First-principles data

* Bi8AlBa4 (Pmm2, No. 25): r2SCAN+rVV10 density of states at the Fermi energy 0.45 per eV per atom
* RbNi2F6 (Fd-3m): r2SCAN+U density of states at the Fermi energy 0.16 per eV per atom
* Ag3Ca5 (I4/mcm, No. 140): r²SCAN density of states at the Fermi energy 0.64 per eV per atom
* MgRu2Al3 (P4/mmm): r²SCAN density of states at the Fermi energy 0.21 per eV per atom
* La3Te2S (P-3m1, No. 164): r2SCAN+rVV10 density of states at the Fermi energy 0.66 per eV per atom
* CaMg2Au2Zn2 (R-3m): r²SCAN density of states at the Fermi energy 0.41 per eV per atom
* InCu2SeS2 (Cc, No. 9): r²SCAN density of states at the Fermi energy 0.48 per eV per atom
* Ti2Zr2Mg3 (Cmmm, No. 65): r²SCAN density of states at the Fermi energy 0.51 per eV per atom
* Sc2CoAl3 (P63/mmc): r²SCAN density of states at the Fermi energy 0.23 per eV per atom
* Al3Ag5Sr2 (Ibam, No. 72): r²SCAN density of states at the Fermi energy 0.38 per eV per atom
* CoScC (C2/m, No. 12): r²SCAN density of states at the Fermi energy 0.36 per eV per atom
* ZnFe9Si2 (I4/mmm, No. 139): r²SCAN density of states at the Fermi energy 0.58 per eV per atom
* Cu6Zr2Y (P6/mmm, No. 191): r²SCAN density of states at the Fermi energy 0.66 per eV per atom
* NbWMoCr (F-43m): r²SCAN density of states at the Fermi energy 0.58 per eV per atom
* CuAgK2Cl5 (Cmc2_1, No. 36): r2SCAN+U+rVV10 density of states at the Fermi energy 0.40 per eV per atom
* B2 CdY (Pm-3m, No. 221): r²SCAN density of states at the Fermi energy 0.82 per eV per atom
* InAg2Mg2 (C2/c, No. 15): r²SCAN density of states at the Fermi energy 0.25 per eV per atom
* IrPdB (Fdd2): r²SCAN density of states at the Fermi energy 0.41 per eV per atom
* Rh2Mg9Y3 (Immm, No. 71): r²SCAN density of states at the Fermi energy 0.69 per eV per atom
* Au2PdTa (P2_1/m, No. 11): r²SCAN density of states at the Fermi energy 0.46 per eV per atom
* Sn4Rh3NiCa2 (P-4m2, No. 115): r²SCAN density of states at the Fermi energy 0.68 per eV per atom
* PaCeLi2Se4 (P2/m, No. 10): r²SCAN density of states at the Fermi energy 0.26 per eV per atom
* Ag6RaSe4 (I4/mmm, No. 139): r²SCAN density of states at the Fermi energy 0.011 per eV per atom
* Ga6Ag6Ca (Immm, No. 71): r²SCAN density of states at the Fermi energy 0.30 per eV per atom